Simulation summary

r2SCAN meta-GGA predicts that an O atom (bonded to 1 In and 2 Ga; 3.91 Å from the defect) at interstitial H (charge -1; as a hydroxyl; nearest metals Zn at 2.5 Å, In at 2.6 Å, Zn at 2.6 Å, In at 3.0 Å and Zn at 3.0 Å) in underdense amorphous InGaZnO4 of density 4.75 g/cm³ (remark: not checked against measurements; a learned potential made the glass; it may ionize in a larger cell; metals trap two of the electrons, and in HSE06 such forms are almost never as stable as charge +1; without the cell's charged background, about 0.2 eV higher per unit of positive charge; with the core hole its sign may differ) has an O 1s XPS binding energy shift (initial-state approximation) referenced to the mean of all O sites in the defect-free film of -0.15 eV and an O 1s BE shift (initial state only, same atom, defective minus pristine) of -0.29 eV.